DFT results

A (111) slab of cubic Os₃Sn₇ (Im3̄m, No. 229) was studied in r2SCAN meta-GGA, where its surface formation energy equals 1.07 J m-2.
The (100) surface of MgZn3Te4 (P-43m) was studied in r2SCAN meta-GGA, where its surface formation energy equals 0.40 J m-2.
Within r2SCAN+rVV10, a (0001) slab of 2H-molybdenum diselenide (P6₃/mmc, No. 194) is found to have a surface formation energy of 0.19 J m-2.
Within r2SCAN meta-GGA, a (411) slab of tetragonal Cd₁₁In (I4₁/amd, No. 141) (remark: perhaps lowered by a distortion) is found to have a surface formation energy of 0.50 J m-2.
Within r2SCAN meta-GGA, a (211) slab of cubic magnesium orthosilicate (Fd3̄m, No. 227) is found to have a surface formation energy of 1.75 J m-2.
A (001) slab of monoclinic C₃O₂Ti₆ (C2/m, No. 12) was studied in r2SCAN meta-GGA, where its surface formation energy equals 1.95 J m-2.
A (012) slab of monoclinic B₄Co₃Fe (Pm, No. 6) was studied in r2SCAN meta-GGA, where its surface formation energy equals 2.22 J m-2.
A (010) slab of orthorhombic Al₆Fe₅Mn (Cmmm, No. 65) was studied in r2SCAN meta-GGA, where its surface formation energy equals 1.94 J m-2.